| Formula | Symmetry | Theory | Formation energy [eV per atom] |
|---|---|---|---|
| RbGeCl3 | P2_1/m, #11 | DFT (PBEsol) | -1.4 |